Simulation summary

* Ac2SiI2 in P-3m1, -1% (0001) biaxial strain: rMS-RPBEl direction-averaged hole mass mh (harmonic mean) 0.464 m0